DFT results

| Crystal | Case | Theory | Remark | Result |
|---|---|---|---|---|
| InGaZnO<sub>4</sub> in a low-density amorphous state at 4.75 g/cm³ | Zn atom (bonded to 3 O and 1 H; to 3 O without the defect; 1.73 Å from the defect) at interstitial H (charge -1; as H on metal; nearest metals Ga at 1.7 Å, Zn at 1.7 Å, Zn at 3.4 Å, In at 3.6 Å and Zn at 3.6 Å) | r2SCAN | such values missed their lab check; a learned potential made the glass; usually not the lowest form at this charge | quadrupole coupling C_Q of ⁶⁷Zn -29.6 MHz; field-gradient asymmetry η 0.69 |
| amorphous multicomponent oxide with In, Ga and Zn cations in a mole ratio of 1:3:2 | Zn atom (bonded to 4 O; 3.03 Å from the defect) at interstitial H (charge +1; as a hydroxyl; nearest metals Zn at 2.5 Å, In at 2.7 Å, Zn at 2.8 Å, Ga at 3.0 Å and Zn at 3.0 Å) | HSE06 on r²SCAN geometries | such values missed their lab check; a learned potential made the glass | quadrupole coupling C_Q of ⁶⁷Zn 19.5 MHz |